Calculated properties

formula	space group	case	functional	remark	result
cubic perovskite BaNbO3	-	-	PBEsol+DMFT	-	maximum dynamically screened moment of a d shell in the paramagnetic state 0.196 Bohr magnetons; maximum instantaneous local moment of a d shell 1.488 Bohr magnetons; mass enhancement m*/m 1.254
fcc Fe	Fm-3m	Ge substituting for Fe, 1 in 27	PBEsol+DMFT	-	maximum dynamically screened moment of a d shell in the paramagnetic state 1.664 Bohr magnetons; maximum instantaneous local moment of a d shell 2.362 Bohr magnetons
Mg3O6Ru	R-3	-	PBEsol+DMFT	-	maximum dynamically screened moment of a d shell in the paramagnetic state 1.947 Bohr magnetons; maximum instantaneous local moment of a d shell 2.400 Bohr magnetons
beta-CoH2O2	-	two-dimensional (2D) nanosheet, 1-layer-thick film	PBEsol+DMFT	-	maximum dynamically screened moment of a d shell in the paramagnetic state 2.872 Bohr magnetons; maximum instantaneous local moment of a d shell 2.894 Bohr magnetons
AlCo2Ta	Fm-3m	-	PBEsol+DMFT	-	maximum dynamically screened moment of a d shell in the paramagnetic state 0.477 Bohr magnetons; maximum instantaneous local moment of a d shell 1.449 Bohr magnetons; mass enhancement m*/m 1.840
NiPt9Ta2	P4/mmm	-	PBEsol+DMFT	-	maximum dynamically screened moment of a d shell in the paramagnetic state 0.845 Bohr magnetons; maximum instantaneous local moment of a d shell 1.045 Bohr magnetons
Fe2Pd3Pt3	Fmmm	-	PBEsol+DMFT	not the ground state	maximum dynamically screened moment of a d shell in the paramagnetic state 2.916 Bohr magnetons; maximum instantaneous local moment of a d shell 3.050 Bohr magnetons
MnRh2Zr	P4/mmm	neutral V_Zr center, 32-atom supercell	PBEsol+DMFT	not the ground state	maximum dynamically screened moment of a d shell in the paramagnetic state 4.016 Bohr magnetons; maximum instantaneous local moment of a d shell 4.111 Bohr magnetons
monoclinic FeAsO4	P21/c	(001) surface, 11.0 Å film	PBEsol+DMFT	not the ground state	maximum dynamically screened moment of a d shell in the paramagnetic state 4.702 Bohr magnetons; maximum instantaneous local moment of a d shell 4.730 Bohr magnetons
Ta4Nb3	P6/mmm	-	PBEsol+DMFT	-	maximum dynamically screened moment of a d shell in the paramagnetic state 0.057 Bohr magnetons; maximum instantaneous local moment of a d shell 1.721 Bohr magnetons; mass enhancement m*/m 1.030
NiB	C2/c	-	PBEsol+DMFT	-	maximum dynamically screened moment of a d shell in the paramagnetic state 0.074 Bohr magnetons; maximum instantaneous local moment of a d shell 1.057 Bohr magnetons
AsNiZn	F-43m	In_Zn center, 1 in every 8 substituted	PBEsol+DMFT	-	maximum dynamically screened moment of a d shell in the paramagnetic state 0.040 Bohr magnetons; maximum instantaneous local moment of a d shell 0.947 Bohr magnetons
C4CoLiO4	P-43m	B_C center, B doping level: 6.25%	PBEsol+DMFT	-	maximum dynamically screened moment of a d shell in the paramagnetic state 0.370 Bohr magnetons; maximum instantaneous local moment of a d shell 1.319 Bohr magnetons
As4Ca3Cu2Ni2	P-3m1	-	PBEsol+DMFT	-	maximum dynamically screened moment of a d shell in the paramagnetic state 0.080 Bohr magnetons; maximum instantaneous local moment of a d shell 1.030 Bohr magnetons
γ-nickel(II) orthosilicate	-	Cu_Ni center, 1 in every 8 substituted	PBEsol+DMFT	-	maximum dynamically screened moment of a d shell in the paramagnetic state 1.878 Bohr magnetons; maximum instantaneous local moment of a d shell 1.909 Bohr magnetons
F5FeH2K2O	C2/c	Cs_K center, 1 in every 8 substituted	PBEsol+DMFT	-	maximum dynamically screened moment of a d shell in the paramagnetic state 4.796 Bohr magnetons; maximum instantaneous local moment of a d shell 4.815 Bohr magnetons
Ag3NO3Se	R3c	Co substituting for Ag, 1 in 12	PBEsol+DMFT	-	maximum dynamically screened moment of a d shell in the paramagnetic state 2.877 Bohr magnetons; maximum instantaneous local moment of a d shell 2.916 Bohr magnetons
(11-20)-oriented CrKO6Os surface	P312	film thickness 7.6 Å	PBEsol+DMFT	not the ground state	maximum dynamically screened moment of a d shell in the paramagnetic state 1.504 Bohr magnetons; maximum instantaneous local moment of a d shell 2.139 Bohr magnetons
SmNi2Si2	I4/mmm	(100) surface, 4.0 Å film	PBEsol+DMFT	-	maximum dynamically screened moment of a d shell in the paramagnetic state 0.059 Bohr magnetons; maximum instantaneous local moment of a d shell 0.979 Bohr magnetons; mass enhancement m*/m 1.125
wolframite-type nickel molybdate	-	Pd_Mo center, 1 in every 4 substituted	PBEsol+DMFT	-	maximum dynamically screened moment of a d shell in the paramagnetic state 1.594 Bohr magnetons; maximum instantaneous local moment of a d shell 1.741 Bohr magnetons
(100)-oriented FeNi6Pt2 surface	C2/m	film thickness 7.7 Å	PBEsol+DMFT	-	maximum dynamically screened moment of a d shell in the paramagnetic state 2.678 Bohr magnetons; maximum instantaneous local moment of a d shell 2.854 Bohr magnetons
(010)-oriented double perovskite La2NiO6Ti surface	-	film thickness 5.5 Å	PBEsol+DMFT	-	maximum dynamically screened moment of a d shell in the paramagnetic state 1.852 Bohr magnetons; maximum instantaneous local moment of a d shell 1.900 Bohr magnetons
NaO8Rb3Ru2	P-3m1	-	PBEsol+DMFT	-	maximum dynamically screened moment of a d shell in the paramagnetic state 1.285 Bohr magnetons; maximum instantaneous local moment of a d shell 1.960 Bohr magnetons
triiron aluminide	Fm-3m	Au_Fe center (next to 8 Fe), 1 in every 24 substituted	PBEsol+DMFT	-	maximum dynamically screened moment of a d shell in the paramagnetic state 2.309 Bohr magnetons; maximum instantaneous local moment of a d shell 2.607 Bohr magnetons